Task: estimate the GFN1-xTB (tight binding) result for In4AsN3 [No. 215] (ε = +2.25% along [111], all other strain components zero) (remark: without LO-TO splitting).
Answer: highest-frequency Γ mode without LO–TO splitting 403 1/cm

Task: estimate the PET-OMat-S (machine-learned potential) result for half-Heusler BiPtDy (remark: without LO-TO splitting).
Answer: highest-frequency Γ mode without LO–TO splitting 125 1/cm